DFT results

Calculations on AlVO4 (Cmcm) with revTPSS (remark: doubtful) yield an electron effective mass of 2.28 electron masses.

With PBEsol, we obtain for Zn2CuRu (R-3m) a bulk modulus of 169 GPa.